Simulation summary

clean (0001) surface of β-Si₃N₄, C atom (in C5H5Mg; bonded to H and 2 C, and to Si of the surface; one of 2 alike) of reacted MgCp2 (split into C5H5Mg (on N and Si) and C5H5 (on Si)), coverage = 0.67/nm2 by r²SCAN ΔSCF on r²SCAN+rVV10 geometries (remark: its lab check passed, but had no case like this; the surface is metastable, as it has a lower form; other products may be lower) => core-level C 1s binding energy (from the vacuum level of the adsorbate-free surface, calibrated to one measured line) 290.12 eV
Si₄O₅N₂ on (001) silicon, O atom (bonded to 2 Si at 1.62 to 1.64 Å with an angle of 167°; 5.4 Å from the defect's centre; 0.5 Å into the amorphous Si4O5N2 from the interface) at an N vacancy (charge 0; spin moment 1 μB; 1.6 Å into the amorphous Si4O5N2 from the interface) in a stack by hybrid DFT (HSE06) (remark: one small model of the interface; the carrier is trapped on other atoms nearby) => intrinsic-atomic-orbital (IAO) charge of O (ground state) -0.89 e
a free-standing (101) film of 6 cation layers cut from tetragonal (P42/nmc) ZrO2, indexed on a 3.6 × 3.6 × 5.2 Å cell, 1×2 cell, bare, doped with 2 La for Zr and 1 O vacancy per 91 Å² cell, dopants in the outermost cation layer by one-shot HSE06 on r²SCAN+rVV10 orbitals and geometries (remark: not checked against measurements) => solution energy (taking up hexagonal La2O3 and giving off monoclinic ZrO2) -1.457 eV per La
diamond cubic Si in Fd-3m, N on Si's site next to Se on Si's site, charge 0, spin 1/2, about C3v symmetry, nucleus: Se with 3 Si at 2.42 to 2.43 Å, part of the defect, 2.42 Å from the atom with the most spin by r²SCAN on HSE06 geometries (remark: the cell is far too small for this state; sensitive to the k-mesh; the isotropic part lacks core polarization; in a test radical the isotropic part was over 25% off the all-electron value) => isotropic ⁷⁷Se hyperfine coupling a 672 MHz, axial ⁷⁷Se hyperfine coupling b (A∥ = a + 2b) 9.45 MHz
GaN, complex formed by a Sn-on-Ga substitution and a Cd-on-Ga substitution, charge +1, spin 1/2, about Cs symmetry, nucleus: N with 3 Ga at 1.90 to 1.92 Å and 1 Cd at 2.13 Å, 3.57 Å from the atom with the most spin, mean of 2 alike by hybrid DFT (HSE06) => isotropic ¹⁴N hyperfine coupling a 1.80 MHz, axial ¹⁴N hyperfine coupling b (A∥ = a + 2b) 3.07 MHz, quadrupole coupling eQVzz/h of ¹⁴N 0.68 MHz, field-gradient asymmetry η 0.83, net spin on the atom (in its Voronoi cell) 0.057 electrons, net s spin on the atom (in its PAW sphere) 0.001 electrons
SiCl₃ on Rh(100) by r²SCAN+rVV10//rev-vdW-DF2 (remark: the same calculation in rev-vdW-DF2 missed its lab check; some starts fell apart, so it may be short-lived) => formation energy (against HCl(g), SiH4(g) and H2(g)) -4.85 eV
amorphous In-Zn oxide (In:Zn = 1:2), Zn atom (bonded to 4 O; 2.73 Å from the defect) at an O vacancy (charge 0; the missing O was bonded to 1 In and 3 Zn; nearest metals Zn at 1.7 Å, Zn at 1.8 Å, In at 2.2 Å, Zn at 2.7 Å and In at 3.0 Å) by LAK on r²SCAN geometries (remark: such values missed their lab check; a learned potential made the glass; it may ionize in a larger cell; includes a lasting rearrangement of the glass) => quadrupole coupling C_Q of ⁶⁷Zn 20.9 MHz
*CF₃CHO → *CF₃CO + *H on Ir(111) predosed with iodine to 2.9 atoms nm⁻², slab area 1.03 × 10⁻¹⁴ cm² per cell by rev-vdW-DF2 (remark: this method missed its lab check on clean surfaces' barriers; any barrier to entering the layer is left out; only an estimate, as no saddle converged) => energy of the transition state relative to the gas-phase reactant -1.08 eV
additional Cl atom in a-Ta₄N₅, in equilibrium with ideal Cl₂(g), most favorable site 50% filled, mean across cells by DFT (r2SCAN) (remark: not checked against measurements; a most stable site has a host atom moved to another place, and a lower one may have been missed; a cell of the glass isn't fully settled; a learned potential made the glass) => log10 of the gas pressure in bar (25 °C) -28.9, log10 of the gas pressure in bar (100 °C) -21.3, log10 of the gas pressure in bar (400 °C) -7.8
amorphous HfO₂/amorphous InGaZnO₄ heterostructure, Ga atom (bonded to 3 O at 1.85 to 1.92 Å and 1 In at 2.77 Å; 1.5 Å from the defect's centre; 6.8 Å into the amorphous InGaZnO4 from the interface) at an O vacancy (charge 0; 6.3 Å into the amorphous InGaZnO4 from the interface) in a stack by HSE06 ΔSCF (remark: atoms' shifts narrowly missed their lab check; one small model of the interface; includes a wider rearrangement of the stack) => core-level Ga 2p binding-energy shift (relative to the mean line inside the amorphous InGaZnO4 without the defect) -0.49 eV
amorphous HfO₂ bearing 6.7 fluorine atoms per square nanometer, Cl atom (bonded to Ti; Cl-Ti 2.20 Å) of intact adsorbed TiCl4, coverage = 0.84/nm2 by r²SCAN on r²SCAN+rVV10 geometries (remark: one small patch, and a learned potential made the glass; the surface is metastable, as it has a lower form; a bond of the surface opens) => Bader charge of Cl (ground state) -0.44 e, Bader charge of Cl (with the core hole, counting its charge) 0.13 e, adsorbate's gain of Bader electrons with the core hole (which overstates the charge transfer) 0.24
gaseous Zn(OAc), name: (acetato)zinc by binary-encounter-Bethe (BEB) theory on Hartree-Fock orbitals with an ωB97M-V threshold (remark: this method missed its lab check) => peak total electron-impact ionization cross section 9.57 Å²
hydroxylated wurtzite ZnO(0001) (5.6 bridging OH/nm²), surface Zn atom (bonded to 4 O; 1.3 Å below the adsorbate-free surface's top heavy atom; one of 3 alike) beside reacted ZnEt2 (split into C2H5Zn (on O) and C2H5 (on Zn)), coverage = 0.92/nm2 by PBEsol ΔSCF on r²SCAN+rVV10 geometries (remark: its lab check passed, but had no case like this; the slab has an unscreened polarization field; the slab's own field lowers the top's lines by roughly 0.2 eV against the substrate's; its calibration, in a metal, may not carry over; other products may be lower) => core-level Zn 2p3/2 binding energy (from the vacuum level of the adsorbate-free surface, calibrated to one measured line) 1024.62 eV
In single adatom on anatase TiO₂ (101), no adsorbates by transition-state theory on PBEsol with r²SCAN+rVV10's prefactor (remark: the same calculation in r2SCAN+rVV10 missed its lab check on barriers) => rate per path of hopping in the easiest direction (25 °C) 76000 s⁻¹, rate per path of hopping in the easiest direction (100 °C) 2.3e+06 s⁻¹, rate per path of hopping in the easiest direction (250 °C) 1.1e+08 s⁻¹, rate per path of hopping in the easiest direction (400 °C) 9.7e+08 s⁻¹
five-coordinate site of α-AlF₃(01-12), ligand transfer F* + AlH(CH3)2 → H* + AlF(CH3)2, which hands H to a top Al atom (originally bonded to 5 F), periodic surface cell, 1.92 nm² in area by r²SCAN+rVV10 (remark: not checked against measurements) => adsorption energy before reaction (negative if bound) -2.55 eV, reaction energy (from the separated reactants to the separated products) 0.42 eV, reaction energy (from the separated reactants to the adsorbed products, before desorption) -2.10 eV, desorption energy of the gaseous product 2.53 eV
vacancy-compensated Ga-doped Pca2₁ Hf₀.₂₅Zr₀.₇₅O₂, Ga on 12.5% of cation sites and vacancies on 3.12% of O sites, zero external stress, random alloy modelled by one Zr₂₁Hf₇Ga₄O₆₂ SQS by r²SCAN+rVV10 (remark: the polar phase is strongly distorted) => mean Bader charge of Ga 2.00 e, mean Bader charge of Zr 2.68 e, mean Bader charge of Hf 2.72 e, mean Bader charge of O -1.35 e